DFT results

transition-state theory on r²SCAN+rVV10 predicts that the reaction [C4H9S]* + Ru(acac)2(CO)2 → [C4H9S]Ru(acac)2(CO)* + CO (Ru(acac)2(CO)2 = bis(acetylacetonato)dicarbonylruthenium) at a full inhibitor layer of butanethiol (bound by BuSH → C4H9S* + ½ H2; 5.6 per nm²), less one molecule per cell, on TiN(100) (clean surface) (10 Pa gas pressure, 1.78 nm² cell) (remark: not checked against measurements; a higher saddle may lie on the way; a structure isn't fully relaxed; from a constrained structure, not a true saddle; the products lie above the transition state; the reference layer relaxed to a lower form; with estimated vibrations) has a log10 of the reactive sticking coefficient at 250 °C of -36.2.